First-principles data

Formula  Symmetry  System  Functional  Remark  Result
LiFeAs  P4/nmm, no. 129  lattice parameters set to LiFeP values  DFT-PBEsol  -  density of states within about 0.2 eV of the Fermi level 0.627 states/eV per atom; spin polarisation near the Fermi level -27.43 %; largest spin moment on one atom 0.256 μB
ordered Hf0.5Zr0.5Si2  Pmma, no. 51  ε_biax = +1% in the (010) plane  DFT-PBEsol  -  density of states within about 0.4 eV of the Fermi level 0.253 states/eV per atom
Ba2SrSn3O9  P-3m1, no. 164  -  rigid-ion Morse (force field)  without LO-TO splitting  top optical phonon 808 cm-1
CuCo7  P4/mmm, no. 123  -  SevenNet-l3i5 (machine-learned potential)  -  volume 11.0 Å³/atom